Calculated properties

In experiments on HgWO4 (C2/c), the formation enthalpy is -937 kJ/mol (298 K). We ran r2SCANh on mercury tungstate [I4₁/a, tetragonal] and found that its E_f is -1.63 eV/atom. When K₂LiRhCl₆ (potassium lithium rhodium chloride) [P3̄m1, trigonal] is calculated with r2SCAN+rVV10, the E_f is -1.74 eV/atom.